Computed values

Formula	Case	Functional	Remark	Result
amorphous InGaZnO4 with 6.9 OH per nm²	reaction O-H* + SiHCl3 → O-SiHCl2* + HCl (first ligand exchange), 1.16 nm² cell	rev-vdW-DF2//r2SCAN+rVV10	r2SCAN+rVV10 missed its lab check on barriers; a higher saddle may lie on the way; one patch of a glass that a learned potential made	transition-state energy (relative to the separated reactants) -0.72 eV; reverse barrier (from the adsorbed products) 0.34 eV
amorphous HfO2 film surface with an areal OH density of 6.7/nm²	reaction O-H* + HfCl4 → O-HfCl3* + HCl at a full inhibitor layer of butylphosphonic acid (bound by BuPO3H2 + OH* → PC4H10O3* + H2O; 3.3 per nm²), less one molecule per cell,, A = 1.19 nm² per cell	optB88-vdW//r2SCAN+rVV10	not checked against measurements; an unconfirmed saddle; one patch of a glass that a learned potential made	transition-state energy (relative to the separated reactants) -1.53 eV; activation barrier (from the adsorbed state) 0.30 eV; shift of the transition-state energy by the inhibitor (inhibited less uninhibited surface, each at its best site) -0.04 eV
amorphous Al2O3 with 7.2 OH per nm²	reaction Hf(OiPr)4 → Hf(OiPr)3* + OiPr* (Hf(OiPr)4 = tetraisopropoxohafnium), 2.22 nm² cell	r2SCAN+rVV10	this method missed its lab check on barriers; a higher saddle may lie on the way; an unconfirmed saddle; one patch of a glass that a learned potential made; other bonds change too; the saddle may be that of another motion; the slab has a lower form	transition-state energy (relative to the separated reactants) -2.71 eV
amorphous Si3N4 film surface with NH2 and NH site densities of 4.3 and 4.3 nm⁻², respectively	reaction N-H* + MoO2Cl2 → N-MoO2Cl* + HCl at a full inhibitor layer of butyltrihydroxysilane (bound by Si(nBu)(OH)3 + NH2* → SiC4H11O3* + NH3; 3.4 per nm²), A = 1.16 nm² per cell	rev-vdW-DF2//r2SCAN+rVV10	not checked against measurements; an unconfirmed saddle; its edge-sharing tetrahedra may be unusually reactive; one patch of a glass that a learned potential made; the slab has a lower form	transition-state energy (relative to the separated reactants) 1.90 eV; activation barrier (from the adsorbed state) 2.22 eV